Calculations on the recoil ejection of Hf from the surface of bare monoclinic HfO₂(1̄11) slab (kick along the outward normal to the Hf atom, which has 6 Hf-O bonds to the surface and lies 0.91 Å below the highest atom, 1.31 nm² cell at 0 K, one trajectory after a recoil of 17.38 eV, the departing fragment being the kicked atoms with any ligands that hung on them, less any that have broken away) with r2SCAN molecular dynamics yield a force pulling the departing fragment back (at 143.48 fs) of 3.39 eV/Å, a force pulling the departing fragment back (at 187.42 fs) of 0.95 eV/Å and a force pulling the departing fragment back (at 246.3 fs) of 0.55 eV/Å.

With r2SCAN molecular dynamics, we obtain for the recoil ejection of MoH from the surface of (110)-oriented molybdenum with 1.2 × 10¹⁴ hydrogen atoms/cm² added to its bare surface (MoH with its shared ligands kicked outward normal to the surface, its Mo bonded to 10 surface Mo atoms and its H atoms making 2 bonds to surface Mo, Mo 1.11 Å under the uppermost atom, 0.84 nm², 0 K, one run at 7.852 eV recoil, fragment being the kicked atoms carrying any ligands that held on, minus any that split away) a force pulling the departing fragment back (at 13.99 fs) of 2.88 eV/Å, a force pulling the departing fragment back (at 27.19 fs) of 2.21 eV/Å, a force pulling the departing fragment back (at 44.79 fs) of 2.35 eV/Å, a force pulling the departing fragment back (at 62.39 fs) of 2.48 eV/Å, a force pulling the departing fragment back (at 82.19 fs) of 1.61 eV/Å and a force pulling the departing fragment back (at 108.59 fs) of 0.82 eV/Å.